Calculated properties

compound, symmetry, functional, colour CIELAB (L*), colour CIELAB (a*), colour CIELAB (b*), colour CIELAB (C*)
Fe₃Co₄, R-3m, DFT-r2SCAN, 79, 3, 0.00, 3
ZrRhZnIn, F-43m, DFT-r2SCAN, 75, 0.00, -1, 1